Computed values

Calculations on PAt₃ [R3̄, no. 148] (biaxially strained by +0.75% in the (0001) plane) with LDA yield a calculated band gap of 1.34 eV.

Calculations on ordered MgS₀.₂₅Se₀.₇₅ [Pmm2, no. 25] with r2SCAN+rVV10 (remark: doubtful) yield a hole mass (harmonic mean over directions) of 0.921 m_e.